Si–H cleavage reaction of Si(OH)3-H with HF2⁻ in water, with 3 extra explicit water molecules and 1 M etchant, via an associative route
functional: DLPNO-CCSD(T)/CBS//B3LYP-D4 plus ωB97M-V/SMD solvation
remark: this method missed its lab check
Gibbs free energy of the reactant complex relative to the separated reactants at 25 °C: 7.2 kJ mol⁻¹
Gibbs free energy of the first transition state (Si-F bond formation and H transfer) relative to the separated reactants at 25 °C: 47.1 kJ mol⁻¹
Gibbs free energy of the intermediate (adduct) relative to the separated reactants at 25 °C: 24.3 kJ mol⁻¹
Gibbs free energy ΔG at 25 °C of the second transition state, in which the Si–H bond breaks and hydrogen is transferred, referenced to infinitely separated reactants: 61.1 kJ mol⁻¹
ΔG of the product complex vs. separated reactants (25 °C): -90.8 kJ mol⁻¹

aqueous cleavage of the Si-Ge bond of Si(OSiH3)3-GeH3 (a cluster model of SiGe under its native oxide) by F⁻, with 3 extra explicit water molecules and 1 M etchant, via an associative route
functional: ωB97M-V/SMD//B3LYP-D4
remark: this method missed its lab check
Gibbs free energy of the reactant complex relative to the separated reactants at 25 °C: 42.7 kJ mol⁻¹
free-energy difference at 25 °C (first intermediate, an adduct, minus separated reactants): 24.6 kJ mol⁻¹
G(TS2) − G(separated reactants) for the Si–Ge bond-breaking step at 25 °C: 41.9 kJ mol⁻¹
Gibbs free energy of the second intermediate (bond cleaved, new group on the central atom) relative to the separated reactants at 25 °C: 18.4 kJ mol⁻¹
ΔG(TS3, Si–O formation) vs. separated reactants at 25 °C: 35.3 kJ mol⁻¹
free-energy change for forming the third intermediate (cleaved bond, new group at the reaction centre) from the separated reactants at 25 °C: 34.5 kJ mol⁻¹

nucleophilic attack by F⁻(aq) on the SiON model cluster Si(OSiH3)(NH2)2-NHSiH3 with rupture of the Si–N bond, with 3 extra explicit water molecules and 1 M etchant, via an associative route
functional: r2SCAN-D4/SMD//B3LYP-D4
remark: this method missed its lab check
Gibbs free energy of the reactant complex relative to the separated reactants at 25 °C: 19.8 kJ mol⁻¹
Gibbs energy of activation Δ‡G for TS1 measured from the isolated reactants (formation of the Si-F bond, 25 °C): 46.2 kJ mol⁻¹
free-energy difference at 25 °C (first intermediate, an adduct, minus separated reactants): 20.7 kJ mol⁻¹
Gibbs free energy of the second intermediate (adduct) relative to the separated reactants at 25 °C: 60.3 kJ mol⁻¹
free energy of the third transition state (Si-N bond breaking) with respect to the isolated reactants at 25 °C: 68.2 kJ mol⁻¹
ΔG of the product complex vs. separated reactants (25 °C): 0.5 kJ mol⁻¹

Zr-N cleavage by F⁻(aq) in Zr(OH)3-NH2 (oxidized Zr nitride surface, cluster model), extra explicit waters: 3, etchant: 1 M, path: new group binds to the metal first
functional: LC-ωPBE-D3(BJ)/SMD//B3LYP-D4
remark: this method missed its lab check; includes the metal's uptake of water; the metal may hold too few waters
Gibbs free energy of the reactant complex relative to the separated reactants at 25 °C: -76.6 kJ mol⁻¹
Gibbs energy of activation Δ‡G for TS1 measured from the isolated reactants (formation of the Zr-F bond, 25 °C): -38.5 kJ mol⁻¹
Gibbs free energy of the intermediate (bond intact, new non-water ligand on the metal) relative to the separated reactants at 25 °C: -106.5 kJ mol⁻¹
G(TS2) − G(separated reactants) for the Zr–N bond-breaking step at 25 °C: -65.9 kJ mol⁻¹
ΔG of the product complex vs. separated reactants (25 °C): -93.0 kJ mol⁻¹

the aqueous cleavage of the Ga-Sb bond of Ga(OH)2(H2O)-SbH2 (a cluster model of GaSb) by water, 3 further explicit waters, in pure water, hydrolysis
functional: r2SCAN-D4/SMD//B3LYP-D4
remark: this method missed its lab check; includes the metal's uptake of water; the metal may hold too few waters
Gibbs free energy of the reactant complex relative to the separated reactants at 25 °C: -14.5 kJ mol⁻¹
free energy ΔG at 25 °C of the first activated complex, for transfer of H, taking the separated reactants as zero: 79.2 kJ mol⁻¹
G(intermediate) − G(separated reactants) at 25 °C (bond intact, no new metal-bound group other than water): 48.0 kJ mol⁻¹
Gibbs energy of the second transition state relative to the separated reactants (Ga-O forms and Ga-Sb breaks, 25 °C): 58.8 kJ/mol
ΔG of the product complex vs. separated reactants (25 °C): 2.4 kJ mol⁻¹

aqueous cleavage of the Si-O bond of Si(OH)3-OH by F⁻ with NH4⁺, 3 additional explicit water molecules, 1 M preassociated etchant, associative pathway
functional: LC-ωPBE-D3(BJ)/SMD//B3LYP-D4
remark: this method missed its lab check
Gibbs free energy of the reactant complex relative to the separated reactants at 25 °C: 15.6 kJ mol⁻¹
Gibbs energy of activation Δ‡G for TS1 measured from the isolated reactants (formation of the Si-F bond, 25 °C): 48.6 kJ mol⁻¹
Gibbs free energy of the intermediate (adduct) relative to the separated reactants at 25 °C: 31.8 kJ mol⁻¹
Gibbs energy of the Si–O cleavage/H-transfer transition state TS2 at 25 °C relative to the reactants at infinite separation: 63.2 kJ mol⁻¹
ΔG of the product complex vs. separated reactants (25 °C): 32.1 kJ mol⁻¹

the aqueous oxidation of the Si-Si bond of SiF3-SiH3 (a cluster model of silicon) by HO2⁻, 3 further explicit waters, etchant at 1 mol/L, multistep oxidation
functional: ωB97M-V/SMD//B3LYP-D4
remark: this method missed its lab check
Gibbs free energy of the reactant complex relative to the separated reactants at 25 °C: 14.8 kJ mol⁻¹
free-energy difference at 25 °C (first intermediate, an adduct, minus separated reactants): 13.8 kJ mol⁻¹
Gibbs free energy of the second intermediate (adduct) relative to the separated reactants at 25 °C: -65.2 kJ mol⁻¹
Gibbs free energy at 25 °C of the 3rd activated complex (Si-O bond making plus 3 hydrogen transfers) minus that of the isolated reactants: 1.0 kJ mol⁻¹
free energy of adduct intermediate IM3 with respect to the isolated reactants at 25 °C: -36.7 kJ mol⁻¹
Gibbs free energy change from the separated reactants to the fourth intermediate (an adduct) at 25 °C: -57.1 kJ mol⁻¹

aqueous acid attack by H3O⁺ on cluster-modeled SiO2 (SiF3-OSiF3) with hydrolytic Si-O bond rupture, with 3 extra explicit water molecules and 1 M etchant, via an associative route
functional: r2SCAN-D4/SMD//B3LYP-D4
remark: this method missed its lab check; probably too high, as the hydronium must stay beside the bond
Gibbs free energy of the reactant complex relative to the separated reactants at 25 °C: 34.6 kJ mol⁻¹
free-energy difference at 25 °C (first intermediate, an adduct, minus separated reactants): 40.3 kJ mol⁻¹
ΔG of TS2 vs. separated reactants (H transfer, 25 °C): 46.8 kJ mol⁻¹
Gibbs free energy of the second intermediate (adduct) relative to the separated reactants at 25 °C: 41.8 kJ mol⁻¹
Gibbs energy ΔG at 25 °C of transition state 3 (silicon–oxygen bond cleavage accompanied by hydrogen transfer) referenced to infinitely separated reactants: 58.0 kJ mol⁻¹
ΔG of the product complex vs. separated reactants (25 °C): 37.1 kJ mol⁻¹

aqueous cleavage of the Si-C bond of Si(OH)3-C≡CH (a cluster model of a low-k film, as made or after a plasma) by acid hydrolysis with H3O⁺, with 3 extra explicit water molecules and 1 M etchant, via an associative route
functional: LC-ωPBE-D3(BJ)/SMD//B3LYP-D4
remark: this method missed its lab check; probably too high, as the hydronium must stay beside the bond
Gibbs free energy of the reactant complex relative to the separated reactants at 25 °C: 32.7 kJ mol⁻¹
Gibbs energy of activation Δ‡G for TS1 measured from the isolated reactants (formation of the Si-O bond, 25 °C): 84.6 kJ mol⁻¹
Gibbs free energy of the intermediate (adduct) relative to the separated reactants at 25 °C: 78.0 kJ mol⁻¹
Gibbs free energy change from the separate reactants to transition state 2 (Si–C bond rupture with 3 H transfers) at 25 °C: 155.7 kJ mol⁻¹
ΔG of the product complex vs. separated reactants (25 °C): -24.9 kJ mol⁻¹

aqueous cleavage of the Si-O bond of Si(OH)3-OH by HF2⁻ with NH4⁺, 3 additional explicit water molecules, 1 M preassociated etchant, associative pathway
functional: DLPNO-CCSD(T)/CBS//B3LYP-D4 plus ωB97M-V/SMD solvation
remark: this method missed its lab check
Gibbs free energy of the reactant complex relative to the separated reactants at 25 °C: 15.5 kJ mol⁻¹
Gibbs free energy of the first transition state (Si-F bond formation and H transfer) relative to the separated reactants at 25 °C: 55.9 kJ mol⁻¹
free-energy difference at 25 °C (first intermediate, an adduct, minus separated reactants): 40.8 kJ mol⁻¹
Gibbs free energy of the second intermediate (adduct) relative to the separated reactants at 25 °C: 29.3 kJ mol⁻¹
free energy of the third transition state (Si-O bond breaking) with respect to the isolated reactants at 25 °C: 29.2 kJ mol⁻¹
ΔG of the product complex vs. separated reactants (25 °C): 0.8 kJ mol⁻¹

the aqueous cleavage of the Si-C bond of Si(CH2SiH3)(OH)2-CH2SiH3 (a cluster model of SiC or SiCO) by acid hydrolysis with H3O⁺, 3 further explicit waters, etchant at 1 mol/L, direct path with no adduct
functional: ωB97M-V/C-PCM//B3LYP-D4
remark: this method missed its lab check; probably too high, as the hydronium must stay beside the bond
Gibbs free energy of the reactant complex relative to the separated reactants at 25 °C: 27.8 kJ mol⁻¹
free energy ΔG at 25 °C of the first activated complex, for transfer of H, taking the separated reactants as zero: 153.7 kJ mol⁻¹
ΔG(INT) vs. separated reactants (bond intact, 25 °C): 118.5 kJ mol⁻¹
ΔG of the product complex vs. separated reactants (25 °C): -37.5 kJ mol⁻¹

Ge–Cl bond cleavage in Ge(OH)3-Cl by H3PO4 in aqueous solution, with 3 extra explicit water molecules and 1 M etchant, via an associative route
functional: r2SCAN-D4/SMD//B3LYP-D4
remark: this method missed its lab check
Gibbs free energy of the reactant complex relative to the separated reactants at 25 °C: 7.3 kJ mol⁻¹
Gibbs energy of activation Δ‡G for TS1 measured from the isolated reactants (formation of the Ge-O bond, 25 °C): 20.4 kJ mol⁻¹
free-energy difference at 25 °C (first intermediate, an adduct, minus separated reactants): -2.5 kJ mol⁻¹
ΔG of TS2 vs. separated reactants (H transfer, 25 °C): 11.9 kJ mol⁻¹
Gibbs free energy of the second intermediate (adduct) relative to the separated reactants at 25 °C: 8.9 kJ mol⁻¹
Gibbs energy ΔG at 25 °C of transition state 3 (germanium–chlorine bond cleavage accompanied by hydrogen transfer) referenced to infinitely separated reactants: 10.2 kJ mol⁻¹

splitting of Zn(OH)(H2O)2-OIn(OH)2(H2O) at the Zn-O linkage by aqueous HF etchant (cluster model for IGZO, ITO and other In, Ga, Zn or Sn oxides), extra explicit waters: 3, etchant: 1 M, path: new group binds to the metal first
functional: ωB97M-V/SMD//B3LYP-D4
remark: this method missed its lab check; includes the metal's uptake of water; the metal may hold too few waters; forms with a further bridge, which can be much lower, were left out
Gibbs free energy of the reactant complex relative to the separated reactants at 25 °C: -18.7 kJ mol⁻¹
Gibbs energy of activation Δ‡G for TS1 measured from the isolated reactants (formation of the Zn-F bond, 25 °C): -11.6 kJ mol⁻¹
Gibbs free energy of the intermediate (bond intact, new non-water ligand on the metal) relative to the separated reactants at 25 °C: -39.2 kJ mol⁻¹
G(TS2) − G(separated reactants) for the Zn–O bond-breaking step at 25 °C: -3.6 kJ mol⁻¹
ΔG of the product complex vs. separated reactants (25 °C): -14.4 kJ mol⁻¹

the aqueous cleavage of the Si-H bond of Si(OH)2F-H by HF, 3 further explicit waters, etchant at 1 mol/L, associative path
functional: LC-ωPBE-D3(BJ)/SMD//B3LYP-D4
remark: this method missed its lab check
Gibbs free energy of the reactant complex relative to the separated reactants at 25 °C: 18.8 kJ mol⁻¹
free energy of TS1 with respect to the isolated reactants at 25 °C (Si–F formation with 2 H transfers): 34.3 kJ mol⁻¹
Gibbs free energy of the intermediate (adduct) relative to the separated reactants at 25 °C: 24.4 kJ mol⁻¹
Gibbs free energy ΔG at 25 °C of the second transition state, in which the Si–H bond breaks and hydrogen is transferred, referenced to infinitely separated reactants: 75.3 kJ mol⁻¹
ΔG of the product complex vs. separated reactants (25 °C): -74.2 kJ mol⁻¹

oxidation of Ge(GeH3)(SiH3)(OH)–SiH3 (SiGe model cluster) at the Ge–Si bond by CH3COOOH(aq), reactants plus 3 explicit H2O, etchant conc. 1 M, multistep oxidative route
functional: PBE0-D3(BJ)/SMD//B3LYP-D4
remark: this method missed its lab check
Gibbs free energy of the reactant complex relative to the separated reactants at 25 °C: 10.5 kJ mol⁻¹
Gibbs energy of activation Δ‡G for TS1 measured from the isolated reactants (formation of the Si-O bond, 25 °C): 77.7 kJ mol⁻¹
ΔG(IM1) vs. separated reactants (bond intact, 25 °C): 66.2 kJ mol⁻¹
Gibbs energy of the second intermediate relative to the separated reactants (with the bond whole, 25 °C): 54.2 kJ/mol
Gibbs energy of the third transition state relative to the separated reactants (Ge-O forms, Ge-Si breaks and O-O breaks, 25 °C): 59.6 kJ/mol
ΔG of the product complex vs. separated reactants (25 °C): -413.8 kJ mol⁻¹

aqueous Si-Ge scission with HF2⁻ as the etching species (Si(GeH3)(OH)2-GeH3 cluster for SiGe), no further explicit waters, etchant at 1 mol/L, associative path
functional: DLPNO-CCSD(T)/CBS//B3LYP-D4 plus ωB97M-V/SMD solvation
remark: this method missed its lab check; with so few waters the separated reactants lie too high, so the etchant seems too reactive
Gibbs free energy of the reactant complex relative to the separated reactants at 25 °C: -3.3 kJ mol⁻¹
Gibbs energy of activation Δ‡G for TS1 measured from the isolated reactants (formation of the Si-F bond, 25 °C): 36.2 kJ mol⁻¹
free-energy difference at 25 °C (first intermediate, an adduct, minus separated reactants): 13.8 kJ mol⁻¹
G(TS2) − G(separated reactants) for the Si–Ge bond-breaking step at 25 °C: 13.4 kJ mol⁻¹
Gibbs free energy of the second intermediate (bond cleaved, new group on the central atom) relative to the separated reactants at 25 °C: 2.3 kJ mol⁻¹
Gibbs energy ΔG of transition state 3 (involving 2 hydrogen transfers) at 25 °C referenced to the reactants at infinite separation: 3.6 kJ mol⁻¹

the aqueous oxidation of the Si-Ge bond of Si(GeH3)(OH)2-GeH3 (a cluster model of SiGe) by HOCl, 3 further explicit waters, etchant at 1 mol/L, multistep oxidation
functional: ωB97M-V/C-PCM//B3LYP-D4
remark: this method missed its lab check
Gibbs free energy of the reactant complex relative to the separated reactants at 25 °C: 20.7 kJ mol⁻¹
Gibbs free energy of the intermediate (adduct) relative to the separated reactants at 25 °C: 77.9 kJ mol⁻¹
Gibbs energy of the second transition state relative to the separated reactants (Ge-O forms, Si-Ge breaks and O-Cl breaks, 25 °C): 95.4 kJ/mol
ΔG of the product complex vs. separated reactants (25 °C): -376.8 kJ mol⁻¹

the aqueous cleavage of the Si-O bond of Si(OH)F2-OSi(OH)3 (a cluster model of SiO2) by F⁻, 3 further explicit waters, etchant at 1 mol/L, associative path
functional: ωB97M-V/C-PCM//B3LYP-D4
remark: this method missed its lab check
Gibbs free energy of the reactant complex relative to the separated reactants at 25 °C: -19.9 kJ mol⁻¹
Gibbs energy of activation Δ‡G for TS1 measured from the isolated reactants (formation of the Si-F bond, 25 °C): 0.8 kJ mol⁻¹
free-energy difference at 25 °C (first intermediate, an adduct, minus separated reactants): -33.6 kJ mol⁻¹
ΔG_TS2 relative to the free reactants (Si-O bond forming, T = 25 °C): 2.5 kJ mol⁻¹
Gibbs free energy of the second intermediate (adduct) relative to the separated reactants at 25 °C: -3.0 kJ mol⁻¹
ΔG‡(TS3) relative to separated reactants (Si–O scission + 3 H transfers, 25 °C): 43.8 kJ mol⁻¹

aqueous cleavage of the In-O bond of In(OH)2(H2O)-OGa(OH)2(H2O) (a cluster model of an oxide of In, Ga, Zn or Sn, such as IGZO or ITO) by H3PO4, extra explicit waters: 3, etchant: 1 M, path: new group binds to the metal first
functional: ωB97M-V/SMD//B3LYP-D4
remark: this method missed its lab check; includes the metal's uptake of water; the metal may hold too few waters; forms with a further bridge, which can be much lower, were left out
Gibbs free energy of the reactant complex relative to the separated reactants at 25 °C: -84.2 kJ mol⁻¹
Gibbs energy of activation Δ‡G for TS1 measured from the isolated reactants (formation of the In-O bond, 25 °C): -49.5 kJ mol⁻¹
free-energy difference at 25 °C (first intermediate, with the bond intact and a non-water entering group attached to the metal, minus separated reactants): -67.4 kJ mol⁻¹
ΔG(TS2, 2 H transfers) vs. separated reactants at 25 °C: -62.0 kJ mol⁻¹
relative Gibbs energy ΔG of INT2 (bond uncleaved, incoming non-water group bound to the metal, 25 °C, separated reactants as zero): -93.9 kJ mol⁻¹
free energy of the third transition state (In-O bond breaking) with respect to the isolated reactants at 25 °C: -45.2 kJ mol⁻¹

aqueous-phase acidic hydrolysis of the silicon–nitrogen bond by H3O⁺ in silicon nitride modeled as the Si(NH2)2F-NHSiH3 cluster, 1 further explicit water, etchant at 1 mol/L, associative path
functional: DLPNO-CCSD(T)/CBS//B3LYP-D4 plus ωB97M-V/SMD solvation
remark: this method missed its lab check; with so few waters the separated reactants lie too high, so the etchant seems too reactive
Gibbs free energy of the reactant complex relative to the separated reactants at 25 °C: -22.7 kJ mol⁻¹
Gibbs energy of activation Δ‡G for TS1 measured from the isolated reactants (formation of the Si-O bond, 25 °C): -18.6 kJ mol⁻¹
free-energy difference at 25 °C (first intermediate, an adduct, minus separated reactants): -38.5 kJ mol⁻¹
ΔG(TS2, 2 H transfers) vs. separated reactants at 25 °C: -7.5 kJ mol⁻¹
Gibbs free energy of the second intermediate (adduct) relative to the separated reactants at 25 °C: -101.2 kJ mol⁻¹
G(TS3) − ΣG(isolated reactants) for Si–O bond making with H transfer at 25 °C: -18.0 kJ mol⁻¹

aqueous cleavage of the In-O bond of In(OH)2(H2O)-OZn(OH)(H2O)2 (a cluster model of an oxide of In, Ga, Zn or Sn, such as IGZO or ITO) by HCl, 3 additional explicit water molecules, 1 M preassociated etchant, incoming ligand binds to the metal first
functional: ωB97M-V/SMD//B3LYP-D4
remark: this method missed its lab check; includes the metal's uptake of water; the metal may hold too few waters; forms with a further bridge, which can be much lower, were left out
Gibbs free energy of the reactant complex relative to the separated reactants at 25 °C: -63.4 kJ mol⁻¹
Gibbs energy of activation Δ‡G for TS1 measured from the isolated reactants (formation of the In-Cl bond, 25 °C): -47.5 kJ mol⁻¹
free-energy difference at 25 °C (first intermediate, with the bond intact and a non-water entering group attached to the metal, minus separated reactants): -77.2 kJ mol⁻¹
ΔG of TS2 vs. separated reactants (H transfer, 25 °C): -51.0 kJ mol⁻¹
relative Gibbs energy ΔG of INT2 (bond uncleaved, incoming non-water group bound to the metal, 25 °C, separated reactants as zero): -54.1 kJ mol⁻¹
free energy of the third transition state (In-O bond breaking) with respect to the isolated reactants at 25 °C: -47.4 kJ mol⁻¹

aqueous Si-Ge scission with OH⁻ as the etching species (Si(OH)3-GeH3 cluster for SiGe), with 3 extra explicit water molecules and 1 M etchant, via an associative route
functional: LC-ωPBE-D3(BJ)/SMD//B3LYP-D4
remark: this method missed its lab check
Gibbs free energy of the reactant complex relative to the separated reactants at 25 °C: -10.3 kJ mol⁻¹
Gibbs free energy of the first transition state (Si-O bond formation and H transfer) relative to the separated reactants at 25 °C: 44.7 kJ mol⁻¹
free-energy difference at 25 °C (first intermediate, an adduct, minus separated reactants): 15.2 kJ mol⁻¹
G(TS2) − G(separated reactants) for the Si–Ge bond-breaking step at 25 °C: 25.0 kJ mol⁻¹
Gibbs free energy of the second intermediate (bond cleaved, new group on the central atom) relative to the separated reactants at 25 °C: -19.3 kJ mol⁻¹
ΔG‡ for H transfer via TS3 measured from the separated reactants at 25 °C: -8.1 kJ mol⁻¹

aqueous cleavage of the Si-O bond of SiF3-OSO2OH (a cluster model of SiO2 in sulfuric acid) by H3PO4, with 3 extra explicit water molecules and 1 M etchant, via an associative route
functional: LC-ωPBE-D3(BJ)/SMD//B3LYP-D4
remark: this method missed its lab check
Gibbs free energy of the reactant complex relative to the separated reactants at 25 °C: -42.1 kJ mol⁻¹
Gibbs energy of activation Δ‡G for TS1 measured from the isolated reactants (formation of the Si-O bond, 25 °C): -32.4 kJ mol⁻¹
free-energy difference at 25 °C (first intermediate, an adduct, minus separated reactants): -61.5 kJ mol⁻¹
ΔG_TS2 relative to the free reactants (Si-O bond forming, T = 25 °C): -45.7 kJ mol⁻¹
Gibbs free energy of the second intermediate (adduct) relative to the separated reactants at 25 °C: -73.9 kJ mol⁻¹
Gibbs energy ΔG at 25 °C of transition state 3 (silicon–oxygen bond cleavage accompanied by hydrogen transfer) referenced to infinitely separated reactants: -37.6 kJ mol⁻¹

aqueous etch step in which H3PO4 breaks the Si-O bond of the Ga-silicate cluster Si(OH)3-OGa(OH)2(H2O), with 3 extra explicit water molecules and 1 M etchant, via an associative route
functional: PBE0-D3(BJ)/SMD//B3LYP-D4
remark: this method missed its lab check; includes the metal's uptake of water; the metal may hold too few waters; forms with a further bridge, which can be much lower, were left out
Gibbs free energy of the reactant complex relative to the separated reactants at 25 °C: -20.7 kJ mol⁻¹
free energy of TS1 with respect to the isolated reactants at 25 °C (Si–O formation with 2 H transfers): 37.9 kJ mol⁻¹
Gibbs free energy of the intermediate (adduct) relative to the separated reactants at 25 °C: 24.4 kJ mol⁻¹
ΔG of the product complex vs. separated reactants (25 °C): -17.0 kJ mol⁻¹